Simulation summary

NiAs-type rhodium monotelluride, structure optimized with r2SCAN; LAK; areal ballistic conductance for transport normal to the (0001) plane 0.904 ×10¹⁵ S/m²; areal ballistic conductance for transport normal to the (10-10) plane 0.628 ×10¹⁵ S/m²; areal ballistic conductance for transport normal to the (11-20) plane 0.643 ×10¹⁵ S/m²; areal ballistic conductance for transport normal to the (10-11) plane 0.691 ×10¹⁵ S/m²
L12 VRh3; hybrid DFT (HSE06) (remark: not checked against measurements; this method has a lower state, which isn't used); areal ballistic conductance for transport normal to the (001) plane 0.766 ×10¹⁵ S/m²; areal ballistic conductance for transport normal to the (110) plane 0.720 ×10¹⁵ S/m²; areal ballistic conductance for transport normal to the (111) plane 0.729 ×10¹⁵ S/m²; average Sharvin conductance per unit area over all plane orientations 0.738 ×10¹⁵ S/m²